DFT results

According to HSE06 ΔSCF on r2SCAN geometries, an In atom (with a share of the trapped electrons; neighbours O at 2.09, 2.16, 2.33 and 2.50 Å; nearest metal In at 2.88 Å; 5.89 Å from the defect) at interstitial H (charge -1; as a hydroxyl; nearest metals In at 2.4 Å, In at 2.7 Å, In at 2.8 Å, Ga at 2.9 Å and In at 3.4 Å) in amorphous InGaZnO_x (In/Ga/Zn molar ratio 10/1/1) (remark: not checked against measurements; a learned potential made the glass; the structure isn't a minimum in HSE06; it may ionize in a larger cell; metals trap two of the electrons, and in HSE06 such forms are almost never as stable as charge +1; includes a lasting rearrangement of the glass; without the cell's charged background, about 0.2 eV higher per unit of positive charge) has an E_B(In 3d) − ⟨E_B(In 3d, defect-free film)⟩ of -0.54 eV.
According to LAK ΔSCF on r2SCAN geometries, an In atom (neighbours O at 2.04, 2.07, 2.13, 2.23, 2.33 and 2.59 Å; nearest metal Ga at 3.15 Å; 2.71 Å from the defect) at interstitial H (charge +1; as a hydroxyl; nearest metals Ga at 2.5 Å, Ga at 2.7 Å, Ga at 2.7 Å, In at 2.7 Å and Ga at 3.3 Å) in amorphous InGaO_x (In/Ga = 1/2) (remark: not checked against measurements; a learned potential made the glass; without the cell's charged background, about 0.2 eV higher per unit of positive charge) has an E_B(In 3d) − ⟨E_B(In 3d, defect-free film)⟩ of 0.00 eV.
According to LAK ΔSCF on r2SCAN geometries, an In atom (with a share of the trapped electrons; neighbours O at 2.24, 2.24, 2.27, 2.35 and 2.36 Å; nearest metal In at 2.97 Å; 2.15 Å from the defect) at an O vacancy (charge 0; the missing O was bonded to 4 In; nearest metals In at 1.6 Å, In at 2.2 Å, In at 2.2 Å, In at 2.6 Å and In at 3.6 Å) in amorphous InGaO_x (In/Ga = 2/1) (remark: not checked against measurements; a learned potential made the glass) has an E_B(In 3d) − ⟨E_B(In 3d, defect-free film)⟩ of 0.04 eV.
According to HSE06 ΔSCF on r2SCAN geometries, an In atom (with a share of the trapped electrons; neighbours O at 2.28, 2.30, 2.31 and 2.40 Å; nearest metal Ga at 2.81 Å; 3.18 Å from the defect) at interstitial H (charge -1; as a hydroxyl; nearest metals Zn at 2.7 Å, Ga at 2.7 Å, Ga at 2.9 Å, In at 2.9 Å and Ga at 3.2 Å) in amorphous InGaZnO_x (In/Ga/Zn molar ratio 1/3/2) (remark: not checked against measurements; a learned potential made the glass; metals trap two of the electrons, and in HSE06 such forms are almost never as stable as charge +1; without the cell's charged background, about 0.2 eV higher per unit of positive charge) has an E_B(In 3d) − ⟨E_B(In 3d, defect-free film)⟩ of -0.40 eV.
At the HSE06 ΔSCF on r2SCAN geometries level, a vacancy–indium defect pair (V_Ga–In_Ga) in beta-Ga2O3 (charge -3, on the Ga site with 4 O at 1.84 to 1.87 Å, the Ga site with 4 O at 1.84 to 1.87 Å, the Ga site with 4 O at 1.84 to 1.87 Å and the Ga site with 6 O at 1.94 to 2.08 Å, atom: In with 6 O at 2.08 to 2.24 Å, part of the defect) (remark: such values missed their lab check, which had only other elements) shows an In 3d XPS chemical shift vs. In on the Ga site (q = 0) of -0.65 eV.
According to LAK ΔSCF on r2SCAN geometries, a metal with a share of the trapped electrons at an O vacancy holding one H (charge -1; with two electrons trapped on metals) in amorphous InGaZnO_x (In/Ga/Zn molar ratio 2/1/2) (remark: not checked against measurements; a learned potential made the glass; without the cell's charged background, about 0.2 eV higher per unit of positive charge; most sites may ionize in a larger cell; some sites aren't minima in HSE06; some sites include a lasting rearrangement of the glass; most sites are probably less stable than at charge +1) has an avg. ΔBE(In 3d) (6 sites bonded to 3 O, vs. mean In BE of the defect-free film) of -0.36 eV, an avg. ΔBE(In 3d) (13 sites bonded to 4 O, vs. mean In BE of the defect-free film) of -0.29 eV, an In 3d core-level shift (CLS) from the mean In 3d binding energy of the defect-free film, averaged over the 3 sites with 4 O and 1 H nearest neighbours of -0.11 eV and an avg. ΔBE(In 3d) (5 sites bonded to 5 O, vs. mean In BE of the defect-free film) of -0.48 eV.
According to LAK ΔSCF on r2SCAN geometries, an In atom (with a share of the trapped electrons; neighbours O at 2.11, 2.25 and 2.30 Å; nearest metal Zn at 2.88 Å; 2.44 Å from the defect) at interstitial H (charge -1; as a hydroxyl; nearest metals Zn at 2.3 Å, In at 2.4 Å, Zn at 2.5 Å, Zn at 2.6 Å and In at 3.1 Å) in amorphous InZnO_x (In/Zn = 1/2) (remark: not checked against measurements; a learned potential made the glass; it may ionize in a larger cell; metals trap two of the electrons, and in HSE06 such forms are almost never as stable as charge +1; includes a lasting rearrangement of the glass; without the cell's charged background, about 0.2 eV higher per unit of positive charge) has an E_B(In 3d) − ⟨E_B(In 3d, defect-free film)⟩ of -0.48 eV.
According to r2SCAN ΔSCF on HSE06 geometries, an In atom (bonded to 7 O at 2.19 to 2.47 Å; bonded to the added O; 5.4 Å into the amorphous InGa3Zn2O8 from the other interface) at interstitial O (charge -2; 6.5 Å into the amorphous InGa3Zn2O8 from the interface) in a stack of amorphous InGa3Zn2O8 with an amorphous Al2O3 overlayer (remark: atoms' shifts narrowly missed their lab check; one small model of the interface; includes a wider rearrangement of the stack; atoms move off their sites) has an In 3d chemical shift relative to the same atom in the absence of the defect of -0.42 eV.
At the LAK ΔSCF on r2SCAN geometries level, the metal atom (of those within 4 Å) whose 1s level changes most at interstitial H (charge +1) in amorphous InGaZnO_x (In/Ga/Zn molar ratio 4/2/3) (remark: not checked against measurements; a learned potential made the glass; without the cell's charged background, about 0.2 eV higher per unit of positive charge; some sites aren't minima in HSE06; some sites include a lasting rearrangement of the glass) shows an avg. ΔBE(In 3d) (10 In sites, vs. mean In BE of the defect-free film) of 0.15 eV, a min. ΔBE(In 3d) (10 In sites, vs. mean In BE of the defect-free film) of -0.43 eV, a highest In 3d core-level shift among 10 In sites, relative to the mean In 3d binding energy of the defect-free film of 0.39 eV and an avg. ΔBE(In 3d) (6 sites bonded to 5 O, vs. mean In BE of the defect-free film) of 0.16 eV.
According to HSE06 ΔSCF on r2SCAN geometries, an In atom (with a share of the trapped electrons; neighbours O at 2.10, 2.14, 2.21 and 2.57 Å; nearest metal Ga at 2.67 Å; 1.56 Å from the defect) at an O vacancy with one H 2.0 Å away (charge -1; as H on metal; the missing O was bonded to 1 In and 2 Ga; the metals nearest to the vacant site are Ga at 1.5 Å, In at 1.6 Å, Ga at 2.3 Å, Ga at 3.3 Å and Zn at 3.6 Å) in amorphous In-Ga-Zn oxide (In:Ga:Zn = 1:4:1) (remark: not checked against measurements; a learned potential made the glass; metals trap two of the electrons, and in HSE06 such forms are almost never as stable as charge +1; without the cell's charged background, about 0.2 eV higher per unit of positive charge) has an E_B(In 3d) − ⟨E_B(In 3d, defect-free film)⟩ of -0.40 eV.
At the LAK ΔSCF on r2SCAN geometries level, a metal with a share of the trapped electrons at interstitial H (charge -1; with two electrons trapped on metals) in amorphous InGaZnO_x (In/Ga/Zn molar ratio 3/2/1) (remark: not checked against measurements; a learned potential made the glass; without the cell's charged background, about 0.2 eV higher per unit of positive charge; most sites may ionize in a larger cell; some sites include a lasting rearrangement of the glass; most sites are probably less stable than at charge +1) shows an avg. ΔBE(In 3d) (45 In sites, vs. mean In BE of the defect-free film) of -0.37 eV, a min. ΔBE(In 3d) (45 In sites, vs. mean In BE of the defect-free film) of -0.93 eV, a highest In 3d core-level shift among 45 In sites, relative to the mean In 3d binding energy of the defect-free film of 0.09 eV, an avg. ΔBE(In 3d) (10 sites bonded to 3 O, vs. mean In BE of the defect-free film) of -0.42 eV, an avg. ΔBE(In 3d) (22 sites bonded to 4 O, vs. mean In BE of the defect-free film) of -0.34 eV and an avg. ΔBE(In 3d) (11 sites bonded to 5 O, vs. mean In BE of the defect-free film) of -0.40 eV.
At the HSE06 ΔSCF on r2SCAN geometries level, an In atom (with a share of the trapped electrons; neighbours O at 2.16, 2.16, 2.21, 2.23 and 2.26 Å; nearest metal Ga at 2.93 Å; 3.87 Å from the defect) at interstitial H (charge -1; as a hydroxyl; nearest metals In at 2.4 Å, Ga at 2.5 Å, In at 2.5 Å, In at 2.6 Å and Zn at 2.7 Å) in amorphous InGaZnO_x (In/Ga/Zn molar ratio 4/1/1) (remark: not checked against measurements; a learned potential made the glass; it may ionize in a larger cell; metals trap two of the electrons, and in HSE06 such forms are almost never as stable as charge +1; includes a lasting rearrangement of the glass; without the cell's charged background, about 0.2 eV higher per unit of positive charge) shows an E_B(In 3d) − ⟨E_B(In 3d, defect-free film)⟩ of -0.71 eV.
At the HSE06 ΔSCF on r2SCAN geometries level, an In atom (neighbours O at 2.06, 2.12, 2.18, 2.31 and 2.63 Å; H at 1.76 Å; nearest metal Ga at 3.12 Å; 1.76 Å from the defect) at an O vacancy with two H 2.2 and 4.7 Å away (charge +2; as one H on metal and a hydroxyl; the missing O was bonded to 2 In, 1 Ga and 1 Zn; the metals nearest to the vacant site are Zn at 2.0 Å, Ga at 2.1 Å, In at 2.5 Å, In at 2.9 Å and Ga at 3.2 Å) in amorphous In-Ga-Zn oxide (In:Ga:Zn = 1:2:1) (remark: not checked against measurements; a learned potential made the glass; without the cell's charged background, about 0.2 eV higher per unit of positive charge) shows an E_B(In 3d) − ⟨E_B(In 3d, defect-free film)⟩ of 0.06 eV.
According to HSE06 ΔSCF on r2SCAN geometries, an In atom (neighbours O at 2.00, 2.04, 2.10 and 2.14 Å; nearest metal Ga at 3.25 Å; 2.12 Å from the defect) at an O vacancy (charge +2; the missing O was bonded to 3 In and 1 Ga; nearest metals In at 2.1 Å, In at 2.2 Å, In at 2.6 Å, Ga at 2.6 Å and In at 3.6 Å) in amorphous In-Ga oxide (In:Ga = 3:1) (remark: not checked against measurements; a learned potential made the glass; without the cell's charged background, about 0.2 eV higher per unit of positive charge) has an E_B(In 3d) − ⟨E_B(In 3d, defect-free film)⟩ of 0.52 eV.
According to HSE06 ΔSCF on r2SCAN geometries, an In atom (with a share of the trapped electrons; neighbours O at 2.13, 2.19, 2.20, 2.27 and 2.37 Å; nearest metal In at 2.87 Å; 1.84 Å from the defect) at an O vacancy with one H 2.6 Å away (charge -1; as H on metal; the missing O was bonded to 3 In; the metals nearest to the vacant site are In at 1.7 Å, In at 1.8 Å, In at 2.3 Å, In at 3.1 Å and Ga at 3.4 Å) in amorphous InGaZnO_x (In/Ga/Zn molar ratio 2/1/1) (remark: not checked against measurements; a learned potential made the glass; it may ionize in a larger cell; metals trap two of the electrons, and in HSE06 such forms are almost never as stable as charge +1; without the cell's charged background, about 0.2 eV higher per unit of positive charge) has an E_B(In 3d) − ⟨E_B(In 3d, defect-free film)⟩ of -0.73 eV.
According to LAK ΔSCF on r2SCAN geometries, an In atom (neighbours O at 2.16, 2.23, 2.23, 2.27 and 2.31 Å; H at 1.86 Å; nearest metal Zn at 3.19 Å; 1.86 Å from the defect) at an O vacancy holding two H (charge +2; as one H on metal and a hydroxyl; the missing O was bonded to 2 In and 2 Zn; nearest metals Zn at 2.2 Å, In at 2.2 Å, Zn at 2.3 Å, In at 2.6 Å and In at 2.9 Å) in amorphous InZnO_x (In/Zn = 2/1) (remark: not checked against measurements; a learned potential made the glass; includes a lasting rearrangement of the glass; without the cell's charged background, about 0.2 eV higher per unit of positive charge) has an E_B(In 3d) − ⟨E_B(In 3d, defect-free film)⟩ of -0.16 eV.
According to LAK ΔSCF on r2SCAN geometries, the nearest metal to an H on metal at an O vacancy holding one H (charge -1; with two electrons trapped on metals) in In2O3 in the amorphous phase (remark: not checked against measurements; a learned potential made the glass; without the cell's charged background, about 0.2 eV higher per unit of positive charge; most sites may ionize in a larger cell; some sites aren't minima in HSE06; some sites include a lasting rearrangement of the glass; most sites are probably less stable than at charge +1) has an avg. ΔBE(In 3d) (9 In sites, vs. mean In BE of the defect-free film) of -0.09 eV, a min. ΔBE(In 3d) (9 In sites, vs. mean In BE of the defect-free film) of -0.46 eV, a highest In 3d core-level shift among 9 In sites, relative to the mean In 3d binding energy of the defect-free film of 0.20 eV, an In 3d core-level shift (CLS) from the mean In 3d binding energy of the defect-free film, averaged over the 4 sites with 4 O and 1 H nearest neighbours of 0.02 eV and an In 3d core-level shift (CLS) from the mean In 3d binding energy of the defect-free film, averaged over the 4 sites with 5 O and 1 H nearest neighbours of -0.21 eV.
According to LAK ΔSCF on r2SCAN geometries, an In atom (neighbours O at 2.04, 2.10, 2.10, 2.21, 2.30 and 2.32 Å; nearest metal Ga at 2.85 Å; 3.93 Å from the defect) at an O vacancy (charge +2; the missing O was bonded to 1 In and 2 Ga; nearest metals Ga at 1.7 Å, Ga at 1.8 Å, In at 2.1 Å, Ga at 2.9 Å and Ga at 3.2 Å) in amorphous In-Ga oxide (In:Ga = 1:1) (remark: not checked against measurements; a learned potential made the glass; includes a lasting rearrangement of the glass; without the cell's charged background, about 0.2 eV higher per unit of positive charge) has an E_B(In 3d) − ⟨E_B(In 3d, defect-free film)⟩ of -0.09 eV.
According to PBEsol ΔSCF on r2SCAN geometries, cadmium on the gallium site (Cd_Ga) in CuAu-I ordered In0.5Ga0.5As in No. 115 (In and Ga in alternate (001) planes (the real alloy is mostly random), charge -1, atom: In with 4 As at 2.59 to 2.64 Å, 4.2 Å from the defect) (remark: such values missed their lab check, which had only other elements; one k-point can split like atoms by about 0.3 eV) has an In 3d core-level shift relative to the perfect crystal of -0.24 eV.
According to HSE06 ΔSCF on r2SCAN geometries, an In atom (neighbours O at 2.08, 2.25, 2.26, 2.27 and 2.29 Å; H at 1.97 Å; nearest metal Zn at 2.91 Å; 1.97 Å from the defect) at an O vacancy holding one H (charge -1; as H on metal; the missing O was bonded to 3 In and 1 Zn; nearest metals In at 2.0 Å, In at 2.1 Å, Zn at 2.4 Å, Zn at 3.2 Å and Zn at 3.2 Å) in amorphous InGaZnO_x (In/Ga/Zn molar ratio 2/1/3) (remark: not checked against measurements; a learned potential made the glass; it may ionize in a larger cell; metals trap two of the electrons, and in HSE06 such forms are almost never as stable as charge +1; includes a lasting rearrangement of the glass; without the cell's charged background, about 0.2 eV higher per unit of positive charge) has an E_B(In 3d) − ⟨E_B(In 3d, defect-free film)⟩ of -0.01 eV.
According to LAK ΔSCF on r2SCAN geometries, an In atom (neighbours O at 2.05, 2.11, 2.17, 2.25, 2.27 and 2.55 Å; nearest metal Zn at 3.14 Å; 2.74 Å from the defect) at interstitial H (charge +1; as a hydroxyl; nearest metals Zn at 2.4 Å, In at 2.6 Å, In at 2.7 Å, Zn at 2.9 Å and Zn at 3.0 Å) in amorphous InGaZnO_x (In/Ga/Zn molar ratio 1/1/2) (remark: not checked against measurements; a learned potential made the glass; without the cell's charged background, about 0.2 eV higher per unit of positive charge) has an E_B(In 3d) − ⟨E_B(In 3d, defect-free film)⟩ of 0.43 eV.
According to HSE06 ΔSCF on r2SCAN geometries, an In atom (with a share of the trapped electrons; neighbours O at 2.13, 2.23, 2.24, 2.31 and 2.60 Å; nearest metal Ga at 2.76 Å; 2.87 Å from the defect) at an O vacancy holding one H (charge -1; as H on metal; the missing O was bonded to 2 In, 1 Ga and 1 Zn; nearest metals In at 2.1 Å, Zn at 2.1 Å, Ga at 2.3 Å, In at 2.9 Å and Ga at 3.4 Å) in amorphous In-Ga-Zn oxide (In:Ga:Zn = 2:3:1) (remark: not checked against measurements; a learned potential made the glass; it may ionize in a larger cell; metals trap two of the electrons, and in HSE06 such forms are almost never as stable as charge +1; without the cell's charged background, about 0.2 eV higher per unit of positive charge) has an E_B(In 3d) − ⟨E_B(In 3d, defect-free film)⟩ of -0.52 eV.
According to r2SCAN ΔSCF, an In atom (with a share of the trapped electrons; neighbours O at 2.19, 2.21, 2.22, 2.49 and 2.55 Å; nearest metal In at 2.81 Å; 3.54 Å from the defect) at interstitial H (charge -1; as a hydroxyl; nearest metals Zn at 2.4 Å, In at 2.6 Å, In at 2.9 Å, In at 3.0 Å and In at 3.0 Å) in amorphous InZnO_x (In/Zn = 5/1) (remark: not checked against measurements; a learned potential made the glass; the structure isn't a minimum in HSE06; it may ionize in a larger cell; metals trap two of the electrons, and in HSE06 such forms are almost never as stable as charge +1; includes a lasting rearrangement of the glass; without the cell's charged background, about 0.2 eV higher per unit of positive charge) has an E_B(In 3d) − ⟨E_B(In 3d, defect-free film)⟩ of -0.27 eV.